1. PuNI in P4/nmm: r2SCAN+rVV10 saturation magnetization 0.66 T